- YPd7Si2 (I4/mmm): SevenNet-l3i5 (machine-learned potential) incompressibility 152 GPa